Computed values

Q: What does PBEsol + non-self-consistent spin-orbit coupling on rescaled r2SCAN geometries give for a freestanding 0.8-nm-diameter nanowire oriented along the [110] direction of tantalum arsenide (TaAs) (#109) (14 atoms per repeat, as Ta7As7) (remark: partly reconstructed from the ideal cut)?
A: The density of states at the Fermi level is 0.241 states/(eV atom).

Q: What does PBEsol give for Cl randomly substituted for C in tungsten carbide (WC) (#187) (2.9 per 100 lattice sites, or 6% of the C sites)?
A: The density of states at the Fermi level is 0.14 states/(eV atom).

Q: What does PBEsol give for amorphous solid Pt2Al3 (melt-quenched) (remark: a learned potential made the glass)?
A: The N(EF) is 0.30 states/(eV atom) and the energy above the P-3m1 crystal is 0.207 eV/atom.

Q: What does r2SCAN give for a freestanding 0.95 nm (100) film of rhodium metal (Rh) (#225) (5 atomic layers)?
A: The density of states at the Fermi level is 1.30 states/(eV atom).